Calculated properties

| Compound | Case | Functional | Remark | Result |
|---|---|---|---|---|
| oxygen-vacancy–chlorine complex near the interface of o-Hf0.5Zr0.5O2(100) grown on a-Al2O3 | 0.0 Å deep in a-Al2O3, measured from interface 1 | HSE06 | one site in one model; a lower structure may be missing; not checked against measurements | ΔE_pass vs. Cl2 molecules (exothermic < 0), E_F at midgap of o-Hf0.5Zr0.5O2 -0.13 eV; passivation reaction energy (negative if exothermic) from HCl, releasing 1/2 H2 (Fermi level at mid-gap of orthorhombic Hf0.5Zr0.5O2) 0.85 eV |
| aluminum dangling bond with three N neighbours plus an added Cl atom, near the interface of Si3N4 grown on the polar faces of Al0.25Ga0.75N | 0.7 Å from interface 1 on the Al0.25Ga0.75N side, metal-face Al0.25Ga0.75N(0001) in contact with Si3N4 | HSE06 | one site in one model; the site was built around H, so may be tight; a lower structure may be missing; not checked against measurements | passivation reaction energy relative to Cl2 molecules, with the Fermi level at Al0.25Ga0.75N midgap (negative if exothermic) -0.84 eV; energy of passivation by HCl with release of 1/2 H2 (exothermic if negative), Fermi level at mid-gap of Al0.25Ga0.75N 0.14 eV |
| regular Si-Si bond with added Cl near the interface of SiO2 on Si0.75Ge0.25(001) strained to Si | 1.6 angstroms inside the Si0.75Ge0.25 from interface 1 | HISS | one site in one model; the passivant doesn't stay bonded at the defect; the defect moves or rebonds away from this site; its depth differs with its charge; not checked against measurements | passivation reaction energy relative to Cl2 molecules, with the Fermi level at Si0.75Ge0.25 midgap (negative if exothermic) -0.34 eV; energy of passivation by HCl with release of 1/2 H2 (exothermic if negative), Fermi level at mid-gap of Si0.75Ge0.25 0.68 eV |